Formula  Space group  System  Method  Remark  Formation energy [eV per atom]
tetragonal Ti2FeRuCo2Al2  P-4m2  -  SevenNet-l3i5 (machine-learned potential)  -  -0.68
tetragonal Ca2TlGaN2  P4mm  -  SevenNet-0 (machine-learned potential)  -  -0.53
rhombohedral Ba2TlVO6  R-3  -  r2SCAN  doubtful  -2.40
monoclinic Cu2ZrS3  P2_1/m  -  LDA  doubtful: it includes the strain energy of another functional's geometry  -0.93
Zr2Ta2NbCo  C2/m  -  SCAN  doubtful: it includes the strain energy of another functional's geometry  -0.10
tetragonal Sc5Co4Sb  P4/mmm  spins ferromagnetic  MS-PBEl  doubtful: it includes the strain energy of another functional's geometry  -0.38
trigonal Ta3Nb5N8  P3m1  -  r2SCAN  -  -1.37
La4MnPdN4  Cmmm  -  r2SCAN  -  -1.34
orthorhombic BaPb4Te5  Immm  -  HSE06  -  -0.77
monoclinic RbAg3S2  C2/m  -  AM05  -  -0.41
tetragonal MgScTa  I4mm  -  LDA  -  0.12
monoclinic V4Te3Se5  Pm  -  SevenNet-l3i5 (machine-learned potential)  -  -0.48